Computed values

PET-OMAD-S (machine-learned potential) predicts that La2O10Ti3Zn [No. 119] ((110) biaxial strain, ε_∥ = +1.6%, ε_⊥ = 0) has an E(ε) − E(0) of 5.778 meV per atom and a half-trace of the in-plane stress tensor (compression negative) of 4.589 GPa. MACE-MPA-0 (machine-learned potential) predicts that NiPt [No. 166] (+1.2% axial strain in the [0001] direction) has an E(ε) − E(0) of 1.625 meV per atom and a uniaxial tensile stress (negative in compression) of 3.136 GPa. PET-OMAD-S (machine-learned potential) predicts that C5Si3W2 [No. 160] (+1% axial strain in the [0001] direction) has an E(ε) − E(0) of 1.440 meV per atom and a uniaxial tensile stress (negative in compression) of 4.077 GPa. PBE gives Pb4PtRh [No. 67] (+2% axial strain in the [100] direction) an E(ε) − E(0) of 2.141 meV per atom and a uniaxial tensile stress (negative in compression) of 1.434 GPa. PBEsol gives GeRu2Si [No. 4] (-0.8% axial strain in the [001] direction) an E(ε) − E(0) of 0.492 meV per atom and a uniaxial tensile stress (negative in compression) of -1.432 GPa. PBE gives zinc silicon nitride [No. 166] ((0001) biaxial strain, ε_∥ = -3%, ε_⊥ = 0) an E(ε) − E(0) of 34.11 meV per atom and a half-trace of the in-plane stress tensor (compression negative) of -21.91 GPa. PBEsol gives a two-dimensional (2D) nanosheet of Bi5SbTe9 (in-plane strain: +1%, biaxial) an E(ε) − E(0) of 1.382 meV per atom and an avg. in-plane σ_2D (tension > 0) of 0.687 N/m. PBEsol gives N2NbTa [No. 25] (+1% isotropic strain within the (001) plane) an E(ε) − E(0) of 4.941 meV per atom and a half-trace of the in-plane stress tensor (compression negative) of 7.622 GPa.